Relaxed structures from a DFT study of Si substituting for Hf at the (011) twin boundary in monoclinic HfO2

They can include metastable forms and reference structures, such as a clean host or a free molecule. Learned potentials proposed many of the starting structures, and made any amorphous part.

A periodic cell (79 Hf, 160 O and 1 Si atoms), relaxed in r2SCAN:
240
Lattice="-3.3708 10.3634 -10.4455 3.3708 10.3634 10.4455 14.469 0 5.2227" pbc="T T T"
O 0.022 10.375 -8.233
O 2.347 9.939 -7.306
Hf -1.115 8.915 -6.965
Hf 1.183 11.449 -6.575
O 4.703 10.348 -5.611
O -0.375 10.355 -5.579
O 0.109 7.83 -5.365
O 0.118 13.016 -5.386
O 1.93 10.805 -4.684
O 7.014 10.817 -4.686
Hf 3.659 6.712 -4.393
Hf 8.809 11.806 -4.38
Hf 3.641 11.892 -4.405
Hf 0.746 9.302 -3.961
Hf 5.856 9.316 -3.958
Hf 0.746 14.486 -3.995
O 2.468 8.215 -3.689
O 7.557 8.238 -3.698
O 2.455 13.397 -3.671
O 7.603 13.38 -3.688
O -0.815 5.228 -2.992
O 4.285 5.216 -2.995
O -0.82 10.43 -2.979
O 4.268 10.425 -2.997
O -0.809 15.605 -2.998
O 4.315 15.598 -3.002
O 9.234 10.519 -2.865
O -0.325 7.746 -2.758
O 4.771 7.737 -2.772
O 4.782 12.933 -2.77
O -0.32 12.956 -2.762
O 9.934 12.961 -2.769
O 9.772 7.626 -2.69
O 1.486 4.746 -2.071
O 6.557 9.919 -2.05
O 1.492 9.96 -2.063
O 6.614 15.119 -2.069
O 1.567 15.278 -2.119
O 11.765 10.011 -1.914
Hf 3.189 3.653 -1.778
Hf 3.211 8.863 -1.795
Hf 8.384 8.901 -1.825
Hf 3.23 14.049 -1.808
Hf 8.342 14.02 -1.8
Hf 0.312 6.261 -1.359
Hf 5.444 6.28 -1.355
Hf 10.534 6.284 -1.353
Hf 5.442 11.445 -1.362
Hf 10.525 11.416 -1.382
Hf 0.316 11.466 -1.363
Hf 0.278 16.618 -1.405
Hf 5.454 16.631 -1.381
O 2.033 7.347 -1.087
O 7.14 7.366 -1.071
O 7.149 12.536 -1.071
O 2.022 12.586 -1.077
O 1.98 2.15 -1.002
O 12.264 7.341 -1.049
O 12.243 12.582 -1.03
O 1.752 18.21 -0.785
O 3.856 5.132 -0.389
O 8.971 5.155 -0.393
O 3.852 10.347 -0.389
O 8.969 15.528 -0.388
O 3.84 15.551 -0.393
O 8.969 10.329 -0.318
O 4.339 7.822 -0.162
O 4.35 13.032 -0.165
O 4.28 18.165 -0.201
O 4.31 2.606 -0.137
O 9.474 7.829 -0.124
O 9.448 13.025 -0.145
Si 0.813 19.099 0.349
O 1.068 5.591 0.527
O 6.161 5.622 0.54
O 1.056 10.825 0.538
O 6.16 10.823 0.548
O 1.12 15.999 0.468
O 6.158 15.996 0.532
O 11.28 15.993 0.536
O 11.283 5.622 0.564
O 11.247 10.862 0.621
Hf 2.775 1.486 0.818
Hf 2.772 6.697 0.808
Hf 7.887 6.726 0.801
Hf 12.998 6.71 0.83
Hf 2.785 11.897 0.808
Hf 7.91 11.878 0.819
Hf 12.978 11.902 0.824
Hf 7.9 17.065 0.819
Hf 2.883 16.987 0.881
Hf 4.985 4.118 1.246
Hf 10.099 4.125 1.25
Hf 4.996 9.301 1.238
Hf 10.106 9.307 1.268
Hf 5.037 14.455 1.263
Hf 10.1 14.485 1.252
Hf 4.996 19.648 1.256
O 6.7 3.028 1.524
O 1.598 8.211 1.518
O 6.708 8.213 1.541
O 11.845 8.239 1.534
O 1.617 13.406 1.533
O 6.737 13.405 1.543
O 6.709 18.566 1.528
O 1.544 2.907 1.561
O 11.837 13.435 1.557
O 1.545 18.458 1.633
O 3.411 5.218 2.217
O 8.527 5.239 2.22
O 3.421 10.417 2.211
O 3.449 15.57 2.244
O 8.546 15.61 2.234
O 8.53 10.427 2.257
O 3.894 2.534 2.438
O 9.01 2.572 2.447
O 3.908 7.742 2.447
O 3.926 12.93 2.446
O 3.907 18.084 2.438
O 9.018 7.754 2.467
O 9.042 12.941 2.468
O 9.036 18.118 2.46
O 5.729 4.774 3.13
O 10.839 4.772 3.148
O 5.74 9.959 3.121
O 10.837 9.931 3.193
O 5.752 15.143 3.156
O 10.858 15.161 3.169
Hf 2.327 3.658 3.432
Hf 7.447 3.69 3.422
Hf 12.542 3.669 3.44
Hf 2.341 8.863 3.413
Hf 7.454 8.869 3.429
Hf 12.572 8.868 3.435
Hf 2.346 14.04 3.434
Hf 7.478 14.065 3.441
Hf 12.56 14.058 3.433
Hf 7.46 19.236 3.433
Hf 12.532 19.312 3.414
Hf 4.568 11.448 3.841
Hf 9.663 1.118 3.877
Hf 4.546 6.266 3.854
Hf 9.671 6.276 3.855
Hf 9.677 11.458 3.867
Hf 4.566 16.651 3.891
Hf 9.715 16.673 3.893
O 6.261 2.186 4.142
O 11.339 2.226 4.15
O 11.402 7.347 4.136
O 11.403 12.543 4.14
O 6.28 12.563 4.148
O 6.251 7.39 4.171
O 6.281 17.73 4.156
O 11.485 17.753 4.187
O 13.082 0.136 4.645
O 13.204 5.148 4.842
O 2.977 5.157 4.837
O 8.101 5.159 4.828
O 2.998 10.339 4.806
O 8.112 10.341 4.845
O 13.219 10.352 4.844
O 2.994 15.516 4.843
O 8.141 15.541 4.842
O 13.253 15.604 4.819
O 13.73 2.629 5.059
O 8.572 2.651 5.063
O 3.47 7.814 5.062
O 8.584 7.825 5.068
O 13.709 7.825 5.067
O 3.481 13 5.058
O 8.59 13.019 5.077
O 13.702 13.053 5.063
O 8.598 18.202 5.064
O 13.852 18.379 5.143
O 5.32 5.583 5.713
O 5.352 10.738 5.687
O 10.409 5.632 5.765
O 10.416 10.827 5.776
O 5.314 15.972 5.771
O 10.438 16.026 5.801
Hf 7.026 6.684 6.026
Hf 12.14 6.699 6.035
Hf 7.02 11.898 6.024
Hf 12.145 11.903 6.042
Hf 12.152 17.135 6.117
Hf 4.131 9.301 6.439
Hf 9.273 4.096 6.47
Hf 14.334 4.092 6.472
Hf 9.262 9.299 6.455
Hf 14.352 9.304 6.469
Hf 4.113 14.479 6.476
Hf 9.248 14.499 6.487
Hf 14.381 14.505 6.468
O 10.969 8.221 6.741
O 5.808 13.343 6.786
O 10.957 13.397 6.752
O 5.778 8.085 6.866
O 12.781 5.236 7.447
O 2.569 10.398 7.37
O 7.667 10.409 7.438
O 12.772 10.415 7.449
O 12.788 15.536 7.419
O 13.272 7.748 7.675
O 3.019 7.76 7.699
O 8.161 7.759 7.665
O 3.015 12.918 7.656
O 8.147 12.922 7.689
O 13.288 12.921 7.664
O 4.924 10.061 8.229
O 15.119 15.156 8.349
O 15.109 4.782 8.35
O 9.969 9.938 8.371
O 15.09 9.951 8.363
O 9.981 15.122 8.38
Hf 6.637 8.943 8.582
Hf 11.703 8.863 8.645
Hf 11.716 14.052 8.641
Hf 3.62 11.445 9.023
Hf 13.916 6.264 9.074
Hf 8.826 11.462 9.089
Hf 13.905 11.453 9.075
O 10.518 7.36 9.358
O 15.628 7.367 9.364
O 10.524 12.539 9.361
O 15.629 12.543 9.352
O 7.247 10.332 10.053
O 12.332 10.34 10.052
O 12.823 7.827 10.283
O 12.834 13.006 10.279
O 4.454 10.337 10.786
O 9.536 10.802 10.988
O 14.647 10.806 10.969
Hf 16.36 11.898 11.235
Hf 16.355 6.728 11.259
Hf 11.259 11.896 11.266
Hf 13.453 9.309 11.681
O 15.182 8.235 11.967
O 15.188 13.393 11.97
O 11.879 10.419 12.662
O 14.174 9.96 13.57

A periodic cell (79 Hf, 160 O and 1 Si atoms), relaxed in r2SCAN:
240
Lattice="-3.3708 10.3634 -10.4455 3.3708 10.3634 10.4455 14.469 0 5.2227" pbc="T T T"
O -2.484 10.755 -9.771
O 0.036 10.415 -8.187
O 2.345 9.912 -7.26
Hf -1.119 8.923 -7.022
Hf 1.179 11.443 -6.552
O -0.394 10.321 -5.585
O 4.715 10.334 -5.591
O 0.101 7.82 -5.376
O 0.109 12.997 -5.368
O 1.911 10.809 -4.653
O 7.015 10.814 -4.663
Hf 3.651 6.701 -4.385
Hf 3.648 11.868 -4.391
Hf 8.799 11.801 -4.349
Hf 0.737 9.281 -3.959
Hf 0.747 14.444 -3.959
Hf 5.864 9.297 -3.937
O 2.474 8.217 -3.69
O 7.569 8.224 -3.691
O 2.487 13.398 -3.686
O 7.602 13.372 -3.671
O -0.825 5.244 -2.989
O 4.279 5.205 -2.974
O -0.829 10.409 -2.977
O 4.266 10.403 -2.975
O -0.808 15.58 -2.982
O 4.298 15.572 -2.968
O -0.331 7.739 -2.759
O 4.769 7.72 -2.756
O 9.213 10.516 -2.838
O -0.329 12.916 -2.754
O 4.793 12.901 -2.752
O 9.942 12.951 -2.763
O 9.789 7.617 -2.701
O 1.461 4.713 -2.025
O 1.472 9.917 -2.041
O 6.558 9.896 -2.028
O 1.476 15.057 -2.025
O 6.616 15.089 -2.048
O 11.692 9.896 -1.85
Hf 3.202 3.663 -1.772
Hf 3.208 8.852 -1.781
Hf 8.39 8.879 -1.815
Hf 3.233 14.008 -1.779
Hf 8.344 14 -1.777
Hf 10.529 6.264 -1.357
Hf 0.315 11.442 -1.35
Hf 10.522 11.393 -1.371
Hf 0.365 16.597 -1.378
Hf 0.303 6.266 -1.346
Hf 5.441 6.274 -1.332
Hf 5.44 11.421 -1.333
Hf 5.467 16.592 -1.345
O 12.307 7.275 -1.165
O 2.039 2.055 -1.084
O 2.04 7.321 -1.086
O 7.139 7.353 -1.051
O 2.054 12.498 -1.081
O 12.264 12.526 -1.07
O 2.169 17.547 -1.138
O 7.147 12.517 -1.045
O 3.849 5.131 -0.367
O 8.956 5.139 -0.367
O 3.85 10.318 -0.359
O 8.971 15.505 -0.36
O 8.957 10.309 -0.294
O 3.882 15.487 -0.35
O 4.409 18.164 -0.16
O 4.307 2.612 -0.124
O 4.339 7.813 -0.138
O 9.476 7.81 -0.12
O 4.352 12.99 -0.132
O 9.451 13.003 -0.131
Si 0.755 19.536 0.193
O 1.037 5.629 0.562
O 6.151 5.621 0.574
O 11.272 5.635 0.567
O 1.036 10.816 0.568
O 6.156 10.802 0.59
O 11.227 10.869 0.64
O 1.057 16.04 0.6
O 6.181 15.967 0.57
O 11.262 15.997 0.575
Hf 2.769 6.688 0.825
Hf 7.881 6.719 0.823
Hf 12.997 6.703 0.806
Hf 2.78 11.868 0.832
Hf 7.904 11.863 0.845
Hf 12.97 11.879 0.832
Hf 2.848 16.984 0.811
Hf 7.906 17.049 0.847
Hf 2.751 1.505 0.86
O 1.749 18.758 1.23
Hf 4.981 4.106 1.27
Hf 10.086 4.125 1.255
Hf 4.986 9.283 1.277
Hf 10.097 9.297 1.279
Hf 5.021 14.439 1.292
Hf 10.095 14.462 1.278
Hf 4.992 19.636 1.299
O 1.592 3.02 1.518
O 6.704 3.028 1.543
O 1.598 8.217 1.523
O 11.846 8.237 1.51
O 1.627 13.407 1.526
O 6.731 18.567 1.549
O 6.701 8.207 1.577
O 6.733 13.381 1.58
O 11.846 13.434 1.553
O 3.413 5.218 2.24
O 8.513 5.234 2.246
O 3.414 10.399 2.246
O 3.438 15.555 2.25
O 8.515 10.414 2.293
O 8.547 15.595 2.269
O 3.872 18.071 2.43
O 3.894 2.545 2.465
O 9.015 2.563 2.462
O 3.901 7.723 2.471
O 9.014 7.747 2.484
O 3.924 12.895 2.483
O 9.042 12.927 2.49
O 9.063 18.105 2.484
O 5.716 4.744 3.184
O 10.818 4.776 3.155
O 5.707 9.922 3.213
O 10.829 9.919 3.202
O 5.736 15.111 3.198
O 10.864 15.143 3.193
Hf 2.325 3.662 3.448
Hf 7.451 3.676 3.447
Hf 12.515 3.698 3.442
Hf 2.322 8.85 3.42
Hf 12.563 8.858 3.435
Hf 2.342 14.034 3.442
Hf 12.582 19.291 3.428
Hf 7.447 8.86 3.466
Hf 7.465 14.04 3.472
Hf 12.578 14.055 3.451
Hf 7.466 19.219 3.454
Hf 9.677 1.103 3.89
Hf 4.551 6.25 3.876
Hf 9.648 6.276 3.882
Hf 4.552 11.444 3.902
Hf 9.67 11.448 3.897
Hf 4.545 16.646 3.882
Hf 9.726 16.657 3.915
O 6.276 2.155 4.147
O 11.387 7.34 4.146
O 11.354 2.218 4.157
O 6.258 7.353 4.195
O 6.276 12.51 4.191
O 11.398 12.53 4.153
O 6.286 17.701 4.153
O 11.529 17.743 4.199
O 13.087 0.123 4.69
O 2.984 10.306 4.842
O 2.979 5.143 4.854
O 8.076 5.159 4.866
O 13.19 5.152 4.857
O 8.084 10.333 4.896
O 13.206 10.334 4.855
O 2.992 15.502 4.852
O 8.148 15.529 4.865
O 13.259 15.589 4.854
O 8.58 2.643 5.076
O 13.722 2.654 5.06
O 3.469 7.809 5.064
O 8.576 7.822 5.095
O 13.696 7.819 5.074
O 3.476 12.995 5.089
O 8.582 13.006 5.101
O 13.701 13.03 5.076
O 8.602 18.188 5.08
O 13.991 18.45 5.071
O 5.269 5.642 5.818
O 10.398 5.62 5.783
O 10.4 10.812 5.803
O 5.291 15.993 5.797
O 10.449 16.022 5.825
O 5.258 10.796 5.896
Hf 7.01 6.689 6.074
Hf 12.121 6.699 6.051
Hf 7.008 11.875 6.085
Hf 12.136 11.885 6.054
Hf 12.177 17.111 6.119
Hf 4.083 9.202 6.429
Hf 9.259 4.083 6.495
Hf 14.327 4.116 6.498
Hf 9.233 9.294 6.5
Hf 14.335 9.291 6.482
Hf 4.116 14.487 6.491
Hf 9.248 14.486 6.503
Hf 14.361 14.478 6.494
O 10.952 8.218 6.763
O 5.836 8.265 6.836
O 5.835 13.396 6.779
O 10.956 13.387 6.767
O 2.705 10.418 7.44
O 12.767 5.237 7.471
O 7.622 10.383 7.517
O 12.761 10.401 7.467
O 12.773 15.523 7.451
O 3.052 7.715 7.673
O 8.172 7.71 7.69
O 13.263 7.74 7.69
O 2.998 12.946 7.679
O 8.148 12.902 7.706
O 13.278 12.898 7.682
O 15.086 4.761 8.391
O 9.949 9.916 8.412
O 15.07 9.923 8.389
O 9.967 15.104 8.406
O 15.075 15.075 8.404
Hf 6.671 8.798 8.716
Hf 11.695 8.852 8.67
Hf 11.701 14.032 8.665
O 4.666 9.598 9.048
Hf 13.9 6.263 9.1
Hf 8.793 11.441 9.13
Hf 13.906 11.443 9.097
Hf 3.579 11.562 9.107
O 10.544 7.32 9.373
O 15.635 7.332 9.373
O 10.513 12.513 9.381
O 15.652 12.5 9.363
O 7.213 10.298 10.118
O 12.34 10.326 10.08
O 12.836 7.817 10.307
O 12.83 12.992 10.295
O 9.524 10.799 11.026
O 14.66 10.801 11.004
Hf 16.351 6.68 11.279
Hf 11.255 11.882 11.287
Hf 16.369 11.892 11.262
Hf 13.472 9.295 11.71
O 15.231 8.248 11.974
O 15.186 13.403 11.967
O 11.898 10.407 12.688
O 14.213 9.951 13.595

A periodic cell (80 Hf and 160 O atoms), relaxed in r2SCAN:
240
Lattice="-3.3708 10.3634 -10.4455 3.3708 10.3634 10.4455 14.469 0 5.2227" pbc="T T T"
O 0.049 10.416 -8.185
O 2.36 9.929 -7.271
Hf -1.099 8.894 -6.957
Hf 1.19 11.449 -6.552
O -0.368 10.347 -5.558
O 4.733 10.334 -5.59
O 0.104 7.825 -5.354
O 0.124 13.011 -5.365
O 1.938 10.801 -4.661
O 7.06 10.784 -4.68
Hf 3.653 6.708 -4.38
Hf 8.827 11.796 -4.355
Hf 3.657 11.873 -4.389
Hf 0.756 14.458 -3.961
Hf 0.748 9.293 -3.946
Hf 5.87 9.294 -3.944
O 2.477 8.22 -3.68
O 7.559 8.201 -3.686
O 2.478 13.384 -3.669
O 7.623 13.35 -3.684
O -0.827 5.24 -2.971
O 4.296 5.223 -2.978
O -0.826 10.416 -2.963
O 4.282 10.409 -2.977
O -0.82 15.571 -2.982
O 4.315 15.574 -2.978
O 9.255 10.498 -2.86
O 4.777 7.734 -2.751
O 4.797 12.909 -2.751
O 9.959 12.944 -2.77
O 9.795 7.611 -2.719
O -0.325 7.746 -2.745
O -0.324 12.926 -2.749
O 6.624 15.088 -2.052
O 1.541 15.167 -2.072
O 1.483 4.747 -2.042
O 1.49 9.941 -2.045
O 6.58 9.911 -2.044
O 11.725 9.919 -1.864
Hf 3.23 3.704 -1.788
Hf 3.216 8.86 -1.777
Hf 8.403 8.876 -1.823
Hf 3.233 14.017 -1.781
Hf 8.358 14.001 -1.784
Hf 10.53 6.267 -1.352
Hf 10.546 11.394 -1.372
Hf 0.263 16.542 -1.362
Hf 5.457 16.589 -1.35
Hf 0.314 6.272 -1.341
Hf 5.455 6.286 -1.335
Hf 0.311 11.445 -1.34
Hf 5.45 11.424 -1.339
O 2.086 2.143 -1.117
O 2.042 7.345 -1.073
O 12.286 7.29 -1.079
O 7.152 7.362 -1.053
O 2.031 12.541 -1.062
O 7.154 12.522 -1.055
O 12.281 12.535 -1.074
O 1.852 17.916 -0.87
O 8.962 5.144 -0.372
O 3.859 5.159 -0.364
O 3.855 10.333 -0.36
O 3.845 15.519 -0.371
O 8.966 15.509 -0.368
O 8.97 10.314 -0.308
O 4.317 18.153 -0.176
O 4.366 2.651 -0.145
O 4.349 7.826 -0.134
O 9.484 7.817 -0.124
O 4.35 13.004 -0.137
O 9.457 13.005 -0.143
Hf 0.64 19.421 0.187
O 1.07 15.958 0.546
O 1.058 0.583 0.614
O 1.044 5.645 0.564
O 6.171 5.63 0.564
O 11.267 5.629 0.59
O 1.051 10.801 0.562
O 6.165 10.801 0.576
O 11.246 10.863 0.633
O 6.157 15.972 0.563
O 11.266 15.991 0.566
Hf 2.778 6.703 0.832
Hf 7.896 6.725 0.823
Hf 12.994 6.701 0.835
Hf 2.78 11.873 0.834
Hf 7.91 11.864 0.833
Hf 12.988 11.882 0.829
Hf 7.89 17.052 0.838
Hf 2.813 1.558 0.855
Hf 2.837 16.99 0.878
Hf 5 4.13 1.271
Hf 10.089 4.117 1.26
Hf 4.992 9.292 1.279
Hf 10.107 9.301 1.277
Hf 5.012 14.439 1.289
Hf 10.094 14.464 1.267
Hf 4.985 19.638 1.299
O 6.719 3.039 1.542
O 1.651 3.093 1.515
O 1.604 8.219 1.541
O 11.848 8.238 1.53
O 11.838 13.419 1.539
O 6.718 18.573 1.536
O 6.705 8.207 1.573
O 1.611 13.378 1.555
O 6.72 13.377 1.565
O 1.692 18.56 1.59
O 3.432 5.241 2.249
O 8.528 5.237 2.244
O 8.521 15.582 2.249
O 3.415 10.405 2.253
O 8.519 10.41 2.28
O 3.425 15.553 2.262
O 3.93 2.567 2.478
O 9.024 2.559 2.469
O 3.91 7.744 2.481
O 9.022 7.746 2.482
O 3.921 12.9 2.482
O 9.032 12.917 2.475
O 3.955 18.067 2.458
O 9.025 18.098 2.464
O 10.813 4.74 3.186
O 5.741 4.771 3.172
O 5.718 9.934 3.201
O 10.827 9.914 3.205
O 5.727 15.105 3.191
O 10.834 15.113 3.178
Hf 2.339 3.677 3.449
Hf 7.459 3.681 3.446
Hf 12.529 3.694 3.446
Hf 2.334 8.857 3.441
Hf 12.566 8.858 3.446
Hf 12.543 14.013 3.443
Hf 12.497 19.211 3.416
Hf 7.45 8.86 3.458
Hf 2.336 14.027 3.454
Hf 7.452 14.026 3.46
Hf 7.461 19.221 3.451
Hf 9.682 1.1 3.889
Hf 4.557 6.267 3.88
Hf 9.66 6.272 3.881
Hf 4.544 11.439 3.902
Hf 9.657 11.438 3.889
Hf 4.559 16.64 3.896
Hf 9.659 16.622 3.89
O 11.431 2.13 4.135
O 11.399 7.328 4.146
O 6.289 2.168 4.156
O 6.265 7.366 4.197
O 6.272 12.506 4.182
O 11.388 12.506 4.154
O 6.289 17.705 4.155
O 11.36 17.719 4.16
O 13.215 15.484 4.841
O 13.319 20.648 4.784
O 13.206 5.143 4.862
O 2.984 5.157 4.859
O 8.093 5.15 4.864
O 2.981 10.318 4.858
O 8.083 10.325 4.888
O 13.208 10.324 4.864
O 2.989 15.504 4.864
O 8.092 15.504 4.862
O 13.653 18.09 5.014
O 8.608 2.636 5.079
O 13.728 2.639 5.062
O 3.476 7.826 5.097
O 8.586 7.814 5.093
O 13.701 7.816 5.083
O 3.472 12.994 5.086
O 8.584 12.992 5.085
O 13.697 12.985 5.084
O 8.587 18.182 5.081
O 5.299 5.609 5.778
O 10.41 5.615 5.787
O 10.396 10.8 5.798
O 5.291 16.007 5.8
O 10.402 15.976 5.791
O 5.269 10.786 5.881
Hf 7.018 6.68 6.061
Hf 12.135 6.692 6.054
Hf 7.006 11.883 6.075
Hf 12.131 11.87 6.062
Hf 12.121 17.071 6.103
Hf 9.274 4.081 6.494
Hf 14.353 4.115 6.498
Hf 4.076 9.255 6.509
Hf 9.241 9.287 6.492
Hf 14.345 9.287 6.49
Hf 14.352 14.45 6.496
Hf 4.119 14.494 6.486
Hf 9.237 14.468 6.494
O 10.954 8.208 6.762
O 5.849 13.418 6.753
O 10.951 13.375 6.768
O 5.805 8.178 6.869
O 2.588 10.442 7.442
O 12.766 15.514 7.443
O 12.777 5.23 7.47
O 7.624 10.383 7.5
O 12.761 10.393 7.472
O 3.016 7.719 7.691
O 8.158 7.715 7.693
O 13.263 7.736 7.692
O 8.152 12.9 7.69
O 13.27 12.892 7.69
O 3.023 12.973 7.665
O 15.091 4.765 8.395
O 9.946 9.916 8.405
O 15.074 9.928 8.396
O 9.969 15.105 8.401
O 15.081 15.096 8.396
Hf 11.69 8.849 8.666
Hf 6.663 8.852 8.665
O 4.73 9.816 8.69
Hf 11.7 14.036 8.663
Hf 13.904 6.262 9.1
Hf 13.9 11.439 9.102
Hf 8.802 11.452 9.123
Hf 3.659 11.61 9.069
O 10.521 7.329 9.373
O 15.639 7.338 9.375
O 10.522 12.508 9.375
O 15.633 12.508 9.372
O 7.209 10.309 10.104
O 12.324 10.323 10.078
O 12.823 7.815 10.298
O 12.825 12.995 10.301
O 9.517 10.807 11.021
O 14.637 10.802 11.006
Hf 16.36 6.687 11.269
Hf 11.251 11.885 11.287
Hf 16.355 11.889 11.268
Hf 13.448 9.294 11.698
O 15.194 8.225 11.964
O 15.189 13.404 11.979
O 11.895 10.41 12.688
O 14.198 9.941 13.595

A periodic cell (79 Hf, 160 O and 1 Si atoms), relaxed in r2SCAN:
240
Lattice="-3.3708 10.3634 -10.4455 3.3708 10.3634 10.4455 14.469 0 5.2227" pbc="T T T"
Si -2.303 10.583 -8.824
O -0.916 9.518 -8.676
O -1.782 11.142 -7.182
O 3.322 11.201 -7.056
Hf -0.046 10.109 -6.764
Hf 5.064 10.128 -6.777
Hf 2.153 12.712 -6.348
O 3.877 8.626 -6.059
O -1.223 13.764 -6.084
O -1.226 8.616 -6.048
O 0.595 6.416 -5.365
O 0.578 11.586 -5.376
O 5.689 11.608 -5.368
O 1.093 9.078 -5.133
O 6.204 9.099 -5.141
O 1.069 14.261 -5.144
O 8.018 12.061 -4.461
O 2.916 6.867 -4.448
O 2.887 12.07 -4.444
Hf -0.491 7.965 -4.158
Hf 4.632 7.971 -4.166
Hf -0.499 13.146 -4.17
Hf 4.612 13.154 -4.166
Hf 1.723 5.373 -3.726
Hf 1.726 10.557 -3.729
Hf 6.84 10.575 -3.73
Hf 1.719 15.74 -3.748
O 3.446 9.474 -3.449
O 8.536 9.461 -3.429
O 3.441 14.663 -3.448
O 10.625 11.51 -3.002
O 0.16 6.497 -2.757
O 5.264 6.494 -2.755
O 0.155 11.683 -2.763
O 5.268 11.676 -2.755
O 0.165 16.862 -2.767
O 0.624 3.821 -2.539
O 0.644 9.012 -2.525
O 5.758 9.012 -2.525
O 0.648 14.2 -2.53
O 5.755 14.189 -2.53
O 10.859 8.947 -2.446
O 7.629 11.255 -1.87
O 2.46 6.018 -1.825
O 7.587 6.039 -1.832
O 2.464 11.213 -1.83
O 2.473 16.413 -1.84
Hf 4.185 10.123 -1.553
Hf 9.33 10.096 -1.58
Hf 4.204 15.313 -1.555
Hf 4.168 4.918 -1.537
Hf 1.246 2.326 -1.153
Hf 11.546 12.683 -1.193
Hf 1.285 7.534 -1.121
Hf 6.402 7.534 -1.118
Hf 11.519 7.518 -1.104
Hf 1.294 12.727 -1.126
Hf 6.413 12.712 -1.129
Hf 1.339 17.894 -1.139
O 2.964 3.414 -0.782
O 3.009 8.614 -0.84
O 8.118 8.638 -0.829
O 3.013 13.812 -0.847
O 8.113 13.819 -0.832
O 4.837 11.604 -0.153
O 9.969 11.618 -0.246
O 4.827 6.405 -0.148
O 9.94 6.416 -0.138
O 4.816 16.799 -0.135
O 5.276 3.877 0.102
O 0.207 3.953 0.073
O 0.211 9.099 0.082
O 5.317 9.085 0.085
O 10.428 9.089 0.112
O 0.205 14.312 0.074
O 5.328 14.28 0.076
O 10.453 14.264 0.067
O 0.251 19.896 0.366
O 12.281 12.023 0.713
O 1.861 1.516 0.796
O 2.028 6.874 0.781
O 7.132 6.88 0.778
O 12.263 6.879 0.793
O 2.026 12.083 0.778
O 7.16 12.054 0.758
O 7.149 17.249 0.777
O 2.026 17.277 0.784
Hf 8.873 13.165 1.037
Hf 3.685 2.741 1.066
Hf 8.859 2.792 1.053
Hf 3.748 7.968 1.058
Hf 8.855 7.973 1.064
Hf 3.754 13.16 1.05
Hf 3.722 18.366 1.064
Hf 0.84 5.383 1.482
Hf 5.951 5.367 1.487
Hf 11.074 5.381 1.497
Hf 0.854 10.568 1.488
Hf 5.97 10.566 1.485
Hf 11.088 10.559 1.475
Hf 11.079 15.743 1.482
Hf 0.855 15.758 1.495
Hf 5.969 15.752 1.49
O 2.528 4.243 1.786
O 7.67 4.289 1.77
O 12.789 4.287 1.772
O 2.574 9.478 1.764
O 7.679 9.469 1.78
O 12.8 9.471 1.782
O 2.583 14.675 1.759
O 7.696 14.657 1.772
O 12.803 14.653 1.771
O 4.401 11.681 2.449
O 9.523 11.68 2.426
O 4.375 1.294 2.46
O 9.485 1.32 2.458
O 4.376 6.483 2.462
O 9.495 6.498 2.47
O 4.4 16.871 2.467
O 9.527 16.866 2.47
O 4.857 3.805 2.682
O 9.983 3.836 2.687
O 4.883 9.005 2.699
O 9.998 9.015 2.703
O 4.893 14.197 2.684
O 10.011 14.199 2.688
O 4.829 19.375 2.686
O 10.014 19.378 2.704
O 1.581 6.007 3.398
O 6.688 6.023 3.388
O 11.823 6.061 3.374
O 1.593 11.208 3.385
O 6.72 11.226 3.37
O 11.834 11.235 3.367
O 1.606 16.393 3.389
O 6.719 16.402 3.385
O 11.844 16.416 3.384
Hf 3.309 4.939 3.666
Hf 8.416 4.95 3.669
Hf 13.527 4.948 3.673
Hf 3.313 10.126 3.666
Hf 8.429 10.127 3.666
Hf 13.542 10.133 3.67
Hf 3.323 15.311 3.662
Hf 8.447 15.325 3.666
Hf 13.554 15.336 3.667
Hf 10.634 2.371 4.105
Hf 5.525 7.533 4.108
Hf 10.641 7.542 4.104
Hf 5.542 12.723 4.09
Hf 10.656 12.728 4.093
Hf 5.535 17.893 4.109
Hf 10.709 17.928 4.131
O 7.233 3.439 4.379
O 12.283 3.533 4.407
O 2.141 8.618 4.385
O 7.246 8.628 4.386
O 12.357 8.643 4.393
O 2.142 13.803 4.366
O 7.257 13.826 4.387
O 12.371 13.823 4.379
O 12.47 19.016 4.423
O 13.993 1.515 4.793
O 3.978 11.603 5.041
O 3.958 6.41 5.074
O 9.073 6.422 5.074
O 14.175 6.445 5.072
O 9.085 11.613 5.059
O 14.19 11.618 5.072
O 9.113 16.807 5.074
O 14.22 16.874 5.071
O 9.536 3.91 5.306
O 4.443 9.079 5.328
O 9.559 9.096 5.31
O 4.457 14.27 5.298
O 9.573 14.288 5.306
O 6.275 6.882 5.998
O 11.384 6.893 6.001
O 6.297 12.053 5.972
O 11.393 12.074 5.992
O 11.432 17.283 6.017
Hf 13.145 2.743 6.233
Hf 2.865 7.991 6.306
Hf 8.001 7.965 6.281
Hf 13.105 7.975 6.279
Hf 2.879 13.156 6.26
Hf 8.004 13.164 6.272
Hf 13.109 13.163 6.274
Hf 13.186 18.425 6.326
Hf 10.229 5.369 6.713
Hf 5.117 10.564 6.694
Hf 10.214 10.568 6.711
Hf 10.233 15.776 6.711
O 11.929 4.283 6.998
O 6.818 9.456 7.004
O 11.93 9.485 6.995
O 6.797 14.626 7.023
O 11.93 14.66 6.995
O 3.56 11.661 7.603
O 8.64 6.495 7.693
O 13.751 6.486 7.685
O 8.641 11.683 7.681
O 13.75 11.681 7.684
O 13.758 16.841 7.687
O 14.215 3.763 7.905
O 9.135 9.013 7.92
O 14.242 9.005 7.916
O 9.125 14.199 7.925
O 14.249 14.19 7.909
O 4.008 9.021 7.995
O 10.95 6.03 8.615
O 5.853 11.228 8.583
O 10.946 11.216 8.613
Hf 12.669 4.932 8.878
Hf 7.559 10.137 8.884
Hf 12.668 10.128 8.892
Hf 12.675 15.31 8.887
Hf 9.774 7.539 9.329
Hf 14.888 7.534 9.328
Hf 9.766 12.723 9.326
Hf 14.885 12.718 9.32
O 6.389 8.64 9.62
O 11.495 8.623 9.608
O 11.481 13.81 9.605
O 13.317 6.417 10.299
O 8.183 11.6 10.302
O 13.311 11.603 10.295
O 8.692 9.093 10.538
O 13.808 9.085 10.529
O 13.804 14.268 10.521
O 15.629 6.891 11.228
O 10.506 12.066 11.22
O 15.628 12.069 11.211
Hf 12.244 7.967 11.508
Hf 9.343 10.565 11.932
Hf 14.451 10.566 11.936
O 11.055 9.468 12.223
O 16.176 9.495 12.228
O 15.155 11.22 13.818
Hf 16.925 10.221 14.15
